* amorphous SiO2, reaction Si-O + HF → Si-F + H-O of one molecule with one Si-O bond, lowest found in a search over such bonds: rev-vdW-DF2 on r2SCAN+rVV10 geometries (remark: barely checked against measurements; a learned potential made the glass; probably about 0.2 eV too low, to judge by coupled cluster on molecules) transition-state energy (relative to the free gas and the empty glass) 0.49 eV
* amorphous Si3N4 with 4.3×10¹⁴ cm⁻² NH2 and 4.3×10¹⁴ cm⁻² NH, reaction RuO4 → RuO4* (in which the surface's Si-N bond parts) at a full inhibitor layer of 1,2,4-triazole (bound by triazole + NH2* → C2H2N3* + NH3; 3.4 per nm²), less one molecule per cell,, in-plane cell area 1.16 nm²: r2SCAN+rVV10 (remark: not checked against measurements; from a constrained structure, not a true saddle; its edge-sharing tetrahedra may be unusually reactive; one patch of a glass that a learned potential made; the slab has a lower form) transition-state energy (relative to the separated reactants) 2.66 eV, activation barrier (from the adsorbed state) 3.29 eV, shift of the transition-state energy by the inhibitor (inhibited less uninhibited surface, each at its best site) 2.26 eV
* hydroxylated monoclinic ZrO2(-111), with 4.5 bridging OH per nm², reaction O-H* + Hf(MeCp)2Me(OMe) → O-Hf(MeCp)2Me* + MeOH (Hf(MeCp)2Me(OMe) = methoxo(methyl)bis(methylcyclopentadienyl)hafnium), 1.33 nm² cell: rev-vdW-DF2//r2SCAN+rVV10 (remark: r2SCAN+rVV10 missed its lab check on barriers; a lower path may exist) transition-state energy (relative to the separated reactants) -0.64 eV
* clean Ru(0001) surface, reaction Ru(EtCp)(NC4H4) → Ru(EtCp)* + NC4H4* (Ru(EtCp)(NC4H4) = (ethylcyclopentadienyl)(pyrrolyl)ruthenium) at a full inhibitor layer of acetylacetone (enol) (bound by Hacac → C5H7O2* + ½ H2; 2.5 per nm²), in-plane cell area 1.57 nm²: r2SCAN+rVV10 (remark: not checked against measurements; an unconfirmed saddle; the inhibitors move aside, over an unknown barrier; the top may be a constrained point on the way into the layer) transition-state energy (relative to the separated reactants) 0.94 eV, activation barrier (from the adsorbed state) 1.87 eV, shift of the transition-state energy by the inhibitor (inhibited less uninhibited surface, each at its best site) 4.53 eV
* amorphous Al2O3 surface with an OH density of 7.2 nm⁻², reaction O-H* + WCl5 → O-WCl4* + HCl at a full inhibitor layer of acetic acid (bound by AcOH + OH* → C2H3O2* + H2O; 5.4 per nm²), less one molecule per cell,, in-plane cell area 1.11 nm²: rev-vdW-DF2//r2SCAN+rVV10 (remark: not checked against measurements; from a constrained structure, not a true saddle; one patch of a glass that a learned potential made; the reference layer relaxed to a lower form; the slab has a lower form) transition-state energy (relative to the separated reactants) 1.66 eV, activation barrier (from the adsorbed state) 3.08 eV, shift of the transition-state energy by the inhibitor (inhibited less uninhibited surface, each at its best site) 2.87 eV
* bare Mo(110), reaction Mo(PhEt)2 → Mo(PhEt)* + PhEt* (Mo(PhEt)2 = bis(ethylbenzene)molybdenum) at a full inhibitor layer of aniline (bound by aniline → C6H6N* + ½ H2; 2.6 per nm²), 1.54 nm² cell: r2SCAN+rVV10 (remark: not checked against measurements; a structure isn't fully relaxed; from a constrained structure, not a true saddle; its electronic state is in doubt; the inhibitors move aside, over an unknown barrier) transition-state energy (relative to the separated reactants) 5.63 eV, shift of the transition-state energy by the inhibitor (inhibited less uninhibited surface, each at its best site) 8.89 eV
* clean TiN(100) surface, reaction [C4H9S]* + HfCl4 → Cl* + [C4H9S]HfCl3 at a full inhibitor layer of butanethiol (bound by BuSH → C4H9S* + ½ H2; 5.6 per nm²), in-plane cell area 1.78 nm²: rev-vdW-DF2//r2SCAN+rVV10 (remark: not checked against measurements; from a constrained structure, not a true saddle; the reference layer relaxed to a lower form; the top may be a constrained point on the way into the layer) transition-state energy (relative to the separated reactants) 2.59 eV
* clean W(110) surface, reaction HfCl4 → HfCl3* + Cl* at a full inhibitor layer of benzaldehyde (bound by benzaldehyde → C7H5O* + ½ H2; 2.0 per nm²), in-plane cell area 1.48 nm²: r2SCAN+rVV10 (remark: not checked against measurements; from a constrained structure, not a true saddle; the inhibitors move aside, over an unknown barrier) transition-state energy (relative to the separated reactants) -1.54 eV, activation barrier (from the adsorbed state) 0.08 eV, shift of the transition-state energy by the inhibitor (inhibited less uninhibited surface, each at its best site) 1.48 eV
* clean Cu(111) surface, reaction HfCp(NMe2)3 → C11H22HfN3* + H* (by C-H scission; HfCp(NMe2)3 = (cyclopentadienyl)tris(dimethylamido)hafnium) at a full inhibitor layer of 1,2,4-triazole (bound by triazole → C2H2N3* + ½ H2; 5.4 per nm²), less one molecule per cell,, in-plane cell area 1.48 nm²: optB88-vdW//r2SCAN+rVV10 (remark: not checked against measurements; the inhibitors move aside, over an unknown barrier) transition-state energy (relative to the separated reactants) -0.68 eV, activation barrier (from the adsorbed state) 0.77 eV, shift of the transition-state energy by the inhibitor (inhibited less uninhibited surface, each at its best site) -0.15 eV, reaction energy (from the separated reactants to the adsorbed products) -1.41 eV